Computed values

Compound	Symmetry	System	Theory	Remark	Result
AlMe2(OiPr) adsorbed on Si(111), with one H on each top Si atom	-	intact molecule, surface coverage 0.87 nm^-2	r²SCAN+rVV10	-	net Bader charge of the adsorbate 0.00 e; shift in the local vacuum level above the surface upon adsorption 0.12 eV
H-terminated Si0.5Ge0.5(100)-(2×1) with one H per dimer atom	-	reaction Si-H* + TiCl4 → Si-TiCl3* + HCl (ligand exchange on a hydrogen-ended surface), 1.22 nm² supercell	transition-state theory on HSE06-D3(BJ)//r²SCAN+rVV10 with a ωB97M-V cluster correction	not checked against measurements; one random arrangement of the alloy	log10 of the reaction rate per free site in s⁻¹ from the gas at 1 Torr and 100 °C -13.1; log10 of the reaction rate per free site in s⁻¹ from the gas at 1 Torr and 200 °C -9.9; log10 of the reaction rate per free site in s⁻¹ from the gas at 1 Torr and 300 °C -7.8; log10 of the reaction rate per free site in s⁻¹ from the gas at 1 Torr and 400 °C -6.2; log k (base 10, s⁻¹) referenced to the adsorbed state, T = 100 °C -8.7; log k (base 10, s⁻¹) referenced to the adsorbed state, T = 200 °C -4.2
elementary step *Rh(CH3C(O)CHC(CH2)O)(acac) → *Rh(acac) + *CH3C(O)CHC(CH2)O over Rh(111)	-	acac: acetylacetonate	RPBE//rev-vdW-DF2	DFT didn't follow the whole path	intrinsic activation energy of the surface step, from the adsorbed reactant 1.07 eV
hexagonal InN	-	substitutional Ge impurity at the In site, charge state +1	PBEsol	-	dNN(Ge–N) 1.93 Å; 2nd to 4th shortest Ge–N interatomic distance 1.94 Å
freestanding (001)-oriented tetragonal HfO2 (P42/nmc) thin film with a thickness of 6 cation layers	-	indexed with a = 3.6 Å, b = 3.6 Å, c = 5.2 Å, coverage of 2 HCl per 25 Å² on each surface	LDA on r²SCAN+rVV10 geometries	not checked against measurements	surface formation energy (mean of both faces, relative to the crystal and free HCl at 0 K) -0.5 J m-2; excess energy over the bulk monoclinic (P21/c) polymorph and free HCl molecules at 0 K -11.9 meV per cation; bulk energy difference ΔE, parent phase minus monoclinic (P21/c) phase 114.6 meV per cation; adsorption energy per HCl relative to the bare film (negative if favorable) -1.766 eV
gas-phase abstraction pathway from MoCl5 + SiCl3 to MoCl4 + SiCl4	-	-	PBE0-D3(BJ)//ωB97X-D3(BJ)	the same calculation in ωB97M-V missed its lab check on transition metals' reaction enthalpies	ΔrH(298 K) -267.4 kJ/mol
an adlayer of acac on Al/Co-terminated CoAl(110)	-	0.91 nm² cell, acac: acetylacetonate	r²SCAN+rVV10//rev-vdW-DF2	not checked against measurements; the slab's lower magnetic state isn't used	mean formation energy per adsorbate at 1.1 per nm², referenced to CH4(g), H2O(g) and H2(g) 3.83 eV
CH3OH(ads) → CH3O(ads) + H(ads) on hexagonal MoSi2(10-11) (Si termination)	-	-	optB88-vdW//rev-vdW-DF2	not checked against measurements	reaction energy with each species adsorbed separately -1.25 eV
gaseous ZnEt(NMe2)	-	name: (dimethylamido)(ethyl)zinc	ωB97M-V//ωB97X-D3(BJ)	the ion is at best metastable	Zn 4s AO contribution to the excess-electron MO (optimized anion) 40 %; C 2p AO contribution to the excess-electron MO (optimized anion) 10 %; C 2s AO contribution to the excess-electron MO (optimized anion) 5 %; share of the attached electron's orbital in the relaxed anion not accounted for by the isolated atoms' occupied shells 38 %; r.m.s. radius of the attached electron's orbital in the geometry-optimised anion 2.5 Å
AlH2I adsorbed on the Al/Ir-terminated IrAl(110) surface	-	-	rev-vdW-DF2	this method missed its lab check; a bond is so stretched that an adsorbate may be little more than its pieces	ΔE_ads (negative for stable adsorption) -3.69 eV; formation energy relative to Al(s), HI(g) and H2(g) -3.74 eV
surface reaction between RuCl2(CO)3* and AlH3* giving RuCl(CO)3* and AlH3Cl* on ruthenium (0001)	-	-	RPBE//rev-vdW-DF2	this method puts whole depositions too far uphill	reaction energy with each species adsorbed separately -1.29 eV
an O vacancy in a stack of amorphous HfO2 and amorphous SiO2 between TiN(001) electrodes with 1.7 more O per nm²	-	2.0 Å from the electrode's outer plane at interface 2 (with the amorphous SiO2), at a site bonded to 1 Si + 1 Ti, 8.6×10¹³ per cm²	HSE06	one site in one model; not checked against measurements	defect formation energy for electrons exchanged with the electrode Fermi level, with respect to O2 molecules 5.55 eV; oxygen scavenging energy of this site, with the O ending as an interstitial in the electrode interior (negative = favorable) 7.19 eV; energy cost of moving oxygen from this site into an existing nitrogen vacancy in the electrode (negative when favourable) 1.57 eV; E(O moved to nearer interface) − E(O at this site) 3.16 eV
gas-phase dissociation Mo(NtBu)Me2 → Mo(NtBu)Me + CH3	-	-	PBE0-D3(BJ)//ωB97X-D3(BJ)	not checked against measurements	0 K bond dissociation energy 2.59 eV
gaseous RhCp(thf)	-	name: (cyclopentadienyl)(tetrahydrofuran)rhodium	r²SCAN-D4//ωB97X-D3(BJ)	not checked against measurements	vertical ionization energy 5.93 eV; AIE 5.49 eV
InGaZnO4 (R3m) with Si on 25% of the In sites (3.1×10²¹ cm⁻³)	-	crystal with Ga and Zn in separate layers, periodic array of neutral dopants, at the undoped r2SCAN lattice, no spin-orbit coupling	TASK on r²SCAN geometries	not checked against measurements	Fermi energy measured from the bottom of the conduction band in the dopant-free host with as many added electrons and a uniform neutralizing background 1.933 eV
hydrogen interstitial defect in a-Ga-Zn-O, Ga/Zn = 1/2	-	S7 (156-atom structural model)	HSE06	a learned potential made the glass; not checked against measurements; the RPA puts such levels lower in energy	(+1/-1) CTL below the CBM (minimum-energy site for each charge, hydridic H only at -1) -0.50 eV; thermodynamic (+1/-1) level measured downwards from the conduction band minimum, with the site optimized separately for each charge state -0.48 eV
4H-SiC	-	N in an interstitial position complexed with N in an interstitial position, 4H polytype, charge 0, C1 symmetry, local vibrational mode: the 3rd highest of 5 found about its light atoms	r2SCAN	-	vibrational frequency in the harmonic approximation 1084 cm^-1; vibrational frequency in the harmonic approximation with both defect N atoms labeled as ¹⁵N rather than ¹⁴N 1068 cm^-1; harmonic wavenumber for ¹²C → ¹³C isotopic substitution at a site 1.43 Å from the N atom of the defect 1066 cm^-1
the gas-phase reaction CoCp2 + H2O → CoCp(OH) + CpH	-	-	PBE0-D3(BJ)	not checked against measurements; a ground state's spin is unsure; the products need a change of spin; the barrier from the reactants' complex may be much higher	ΔH‡ (298 K), one step, relative to separated reactants 106.6 kJ/mol; Eyring activation entropy of one step at 298 K and 1 bar, with separated reactants as reference -139 J/(mol K)
CF4 adsorbed on the clean TiN(100) surface	-	intact molecule, surface coverage 0.86 nm^-2	r²SCAN+rVV10	the program warned about an electronic state	net Bader charge of the adsorbate -0.05 e; change in work function on adsorption (ΔΦ) -0.17 eV
Be + Au system (two neutral atoms in free space)	-	energy: CM frame, scattering: classical, potential: repulsive part, state: lowest found	scalar-relativistic MP2	not checked against measurements	diffusion cross section at 100 eV 2.52 Å²; diffusion cross section at 300 eV 1.43 Å²; diffusion cross section at 1000 eV 0.659 Å²; diffusion cross section at 3000 eV 0.291 Å²
Ir(111) with adsorbed cyclo-C(CH3)N(CH3)SiN(CH3)	-	-	rev-vdW-DF2	this method missed its lab check	formation energy referenced to gas-phase CH4, NH3, SiH4 and H2 1.47 eV
reaction Mo(N(CH3)2)2* → Mo(N(CH3)2)* + N(CH3)2* on Si-terminated Mo3Si(110)	-	-	rev-vdW-DF2	this method puts whole depositions too far uphill	reaction energy with each species adsorbed separately 0.33 eV
[SiF(OH)4]⁻ dissolved in water	-	trigonal bipyramid, spin singlet	B3LYP-D4/C-PCM with 12 explicit outer waters	-	average bond distance r(Si–F) 1.823 Å; mean bond length ⟨Si–OH⟩ 1.693 Å; number of hydrogen bonds accepted from the solute by outer-shell water molecules 4; H-bond count with outer waters (solute as acceptor) 6
non-crystalline In-Ga oxide of metal composition In:Ga = 1:1	-	Ga atom (bonded to 6 O; 3.63 Å from the defect) at interstitial H (charge +1; as a hydroxyl; nearest metals Ga at 2.3 Å, Ga at 2.3 Å, Ga at 2.5 Å, Ga at 2.9 Å and In at 3.2 Å)	LAK on r²SCAN geometries	such values missed their lab check; a learned potential made the glass	gallium-71 quadrupolar coupling C_Q 12.8 MHz
low-density a-InGaZnO4 (ρ = 5.24 g/cm³)	-	O atom (bonded to 4 In; 3.40 Å from the defect) at an O vacancy (charge +2; the missing O was bonded to 1 In, 1 Ga and 1 Zn; nearest metals In at 2.6 Å, Zn at 2.9 Å and Zn at 3.4 Å)	r2SCAN	not checked against measurements; a learned potential made the glass; includes a lasting rearrangement of the glass; without the cell's charged background, about 0.2 eV higher per unit of positive charge; with the core hole its sign may differ	initial-state ΔBE(O 1s) vs. the O mean in the defect-free film 0.34 eV; initial-state contribution to the O 1s binding energy shift, referenced to the same atom with no defect present 0.53 eV
single Cd atom on freestanding graphene with a V3 defect	-	-	HSE06+rVV10 on r²SCAN+rVV10 geometries	the same calculation in r2SCAN+rVV10 missed its lab check	E_sheet + E_free atom − E_sheet+atom at the most stable site 1.27 eV; penetration transition-state energy vs. free atom -0.91 eV; lowest-energy-site energy with respect to an adatom on the pristine monolayer -1.10 eV; ETS for penetration vs. adatom on the pristine sheet -0.73 eV
β-Si3N4(0001) with surface densities of 6.0 NH2/nm² and 6.0 NH/nm²	-	etch step (*N)2(*NH)Si(NH2) + COF2(g) → (*N)2(*NH)SiF + NH2(COF)(g) (COF2 replacing NH2), 1.50 nm² supercell	transition-state theory on rev-vdW-DF2//r²SCAN+rVV10	r2SCAN+rVV10 missed its lab check on barriers; a barrierless path may exist	log10 of the reaction rate per free site (s⁻¹) from the gas at 1 Torr and 25 °C -1.2; log10 of the reaction rate per free site (s⁻¹) from the gas at 1 Torr and 250 °C -0.6; log10 of the reaction rate per free site (s⁻¹) from the gas at 1 Torr and 600 °C -0.2; common logarithm of the elementary-step rate constant in s⁻¹ at 25 °C, referenced to the adsorbed state 3.1; common logarithm of the elementary-step rate constant in s⁻¹ at 250 °C, referenced to the adsorbed state 7.1; common logarithm of the elementary-step rate constant in s⁻¹ at 600 °C, referenced to the adsorbed state 9.2
As1 Ga1	F-43m, cubic	under [210] uniaxial tensile stress	r2SCAN	-	d(Ga–As) of the most stretched bond at tensile strain ε = 0% 2.455 Å; d(Ga–As) of the most stretched bond at tensile strain ε = 1% 2.462 Å; d(Ga–As) of the most stretched bond at tensile strain ε = 2.5% 2.474 Å; d(Ga–As) of the most stretched bond at tensile strain ε = 5% 2.495 Å; d(Ga–As) of the most stretched bond at tensile strain ε = 7.5% 2.518 Å; d(Ga–As) of the most stretched bond at tensile strain ε = 10% 2.545 Å
SiO2 on the polar faces of 4H-SiC	-	Si atom (bonded to 3 O at 1.62 to 1.65 Å; 1.4 Å from the defect's centre; 4.6 Å into the amorphous SiO2 from the interface at the C face (000-1) of 4H-SiC) at an O vacancy (charge 0; 3.8 Å into the amorphous SiO2 from the interface at the C face (000-1) of 4H-SiC) in a stack	HSE06	one small model of the interface	ground-state IAO charge of Si 1.38 e
Tl at the Σ5 symmetric tilt grain boundary on the (310) plane with [001] tilt axis in fcc Au	-	one solute per 0.54 nm² of GB, occupying the most loosely packed Au site	r2SCAN	this method missed its lab check	ΔE_seg (bulk Au substitutional reference, negative = exothermic segregation) -0.75 eV
non-crystalline In-Zn oxide of metal composition In:Zn = 1:2	-	Zn atom (bonded to 4 O; 3.85 Å from the defect) at an O vacancy holding one H (charge +1; as H on metal; the missing O was bonded to 1 In and 3 Zn; nearest metals Zn at 1.6 Å, Zn at 2.3 Å, In at 2.3 Å, Zn at 2.9 Å and Zn at 3.6 Å)	r2SCAN	not checked against measurements; a learned potential made the glass; includes a lasting rearrangement of the glass; without the cell's charged background, about 0.2 eV higher per unit of positive charge; with the core hole its sign may differ	initial-state ΔBE(Zn 1s) vs. the Zn mean in the defect-free film -0.41 eV; initial-state contribution to the Zn 1s binding energy shift, referenced to the same atom with no defect present -0.20 eV
a-In–Ga–Zn–O with cation ratio In:Ga:Zn = 3:2:1	-	O atom (bonded to 2 Ga and 2 Zn at 1.84 to 2.09 Å), pristine structure from quench run 1	HSE06 on r²SCAN geometries	such values missed their lab check; a learned potential made the glass	¹⁷O C_Q -2.61 MHz